1. SiSn (No. 25): WC calculated gap between the highest occupied and lowest unoccupied levels 0.000 eV
2. (010) Ta2Co3Cu3 surface (No. 8), thickness t = 3.6 Å: PBEsol work function 4.38 eV
3. CaInN (P4/nmm), (100) surface, 10.9 Å film: PBEsol density of states within about 0.2 eV of the Fermi energy 0.155 states/eV per atom
4. Mg6Hg4SeSTe8 (No. 6): r2SCAN hole conductivity effective mass (directional harmonic mean) 0.232 m0, mixing energy relative to Mg3Hg2STe4 and Mg3Hg2SeTe4 in the R3m structure -0.885 meV per atom
5. Ba4SbBiO (No. 107): MACE-MPA-0 (machine-learned potential) bulk modulus 27 GPa
6. Li5NBr2 (No. 71), neutral antisite Br on the N sublattice, 40-atom simulation cell, with respect to the elemental phases: r2SCAN+D3(BJ)-ATM defect formation energy 2.44 eV
7. (110) Mn2FePtNi2 surface (No. 99), thickness t = 3.8 Å: r2SCAN mean nearest-neighbour (NN) spacing 2.420 angstrom, geometric slab thickness excluding atomic radii 2.333 angstrom, min. internuclear distance 2.328 angstrom
8. HfPd9Zn2 (P4/mmm), In substituting for Zn, 1 in 4: r2SCAN density of states within about 0.4 eV of the Fermi energy 0.708 states/eV per atom
9. Cs2AsF5 (No. 107): MS-PBEl (remark: doubtful: it includes the strain energy of another functional's geometry) ΔEf -2.41 eV atom⁻¹
10. Ta3MoGa2C2 (No. 156): PET-MAD-S 1.6 (machine-learned potential) Hill-averaged shear modulus GH 86.16 GPa, VRH Young's modulus 221.7 GPa, elastic stiffness constant C11 261.0 GPa, elastic stiffness constant C12 119.1 GPa, elastic stiffness constant C13 128.6 GPa, elastic stiffness constant C33 284.6 GPa
11. ZrTiAg (P4/nmm): PET-OMat-S (machine-learned potential) bulk modulus 98 GPa
12. Nb2NiGe2 (No. 12): r2SCAN+rVV10 density of states within about 0.2 eV of the Fermi energy 0.264 states/eV per atom